1. 3C-SiC [F-43m], Ag on Si's site, in the growth that favours it most, with chemical potentials relative to the elements of 0 eV for Ag and -0.59 eV for Si: r²SCAN with HSE06 band edges (remark: not converged with the cell's size; not checked against measurements) formation energy with Fermi level at valence band top (charge 0) 6.15 eV, formation energy with Fermi level at valence band top (charge -1) 7.92 eV, formation energy with Fermi level at valence band top (charge -2) 10.21 eV, formation energy with Fermi level in mid gap 6.15 eV
2. amorphous gallium zinc oxide with an atomic Ga:Zn ratio of 2:1, Zn atom (neighbours O at 1.93, 1.94, 1.98 and 2.06 Å; nearest metal Ga at 3.06 Å; 2.32 Å from the defect) at interstitial H (charge +1; as a hydroxyl; nearest metals Zn at 2.3 Å, Ga at 2.4 Å, Zn at 2.6 Å, Zn at 2.8 Å and Ga at 3.1 Å): HSE06 ΔSCF on r²SCAN geometries (remark: not checked against measurements; a learned potential made the glass; without the cell's charged background, about 0.2 eV higher per unit of positive charge) core-level Zn 2p binding-energy shift (relative to its element's mean in the defect-free film) 0.32 eV